Computed values

Crystal; Case; Theory; Remark; XPS chemical shift of Hf 4f7/2 from the substrate component [eV]; Hf 4f7/2 core-level shift excluding final-state screening, relative to the same line of the substrate [eV]; Final-state contribution to the Hf 4f7/2 core-level shift relative to the substrate peak [eV]
hydroxyl-covered monoclinic HfO2(-111) with OH densities of 2.3 nm⁻² (terminal) and 2.3 nm⁻² (bridging); "surface Hf atom (bonded to 6 O, and to O of the adsorbate; 1.8 Å below the adsorbate-free surface's top heavy atom; one of 2 alike) beside reacted CO2 (turned into CHO3 (with OH from the slab, on Hf)), adsorbed at an areal density of 0.76/nm²"; r2SCAN ΔSCF on r2SCAN+rVV10 geometries; "its lab check passed, but had no case like this; other products may be lower; less sure for a transition metal in a compound"; 0.12; 0.01; 0.11